W-for-Ru substitution at the Σ5 (310)[001] symmetric tilt grain boundary in RuAl of CsCl type, substitutional at a Ru site 0.6 Å from the GB plane, one solute per 0.84 nm²
functional: DFT-r2SCAN
remark: not checked against measurements
segregation energy from substitutional solution in the RuAl bulk (negative when the solute is bound): -0.36 eV